Computed values

According to HSE06 hybrid DFT, Zn_Si in 4H-silicon carbide (4H polytype, charge -1, spin 1/2, on the hexagonal site of Si, about Cs symmetry, nucleus: C with 4 Si at 1.89 to 1.90 Å, 2.93 Å from the atom with the most spin, mean of 2 alike) has an isotropic HFCC for ¹³C of 11.2 MHz, a dipolar part of the ¹³C hyperfine interaction, (A∥ − A_iso)/2 of 6.04 MHz, an atomic spin population (Voronoi partitioning) of 0.053 electrons, a site-projected net spin of s character (PAW sphere) of 0.003 electrons and a p-projected spin magnetization within the atom's PAW sphere of 0.033 electrons.
According to r2SCAN on HSE06 geometries, the N_C–V_C complex in cubic diamond (carbon) (charge -2, spin 1/2, about Cs symmetry, nucleus: C with 4 C at 1.53 to 1.55 Å, 2.45 Å from the atom with the most spin, mean of 2 alike, the lower in isotropic coupling's size of 2 such) (remark: in a test radical the isotropic part was over 25% off the all-electron value) has an isotropic HFCC for ¹³C of 23.1 MHz and a dipolar part of the ¹³C hyperfine interaction, (A∥ − A_iso)/2 of 2.72 MHz.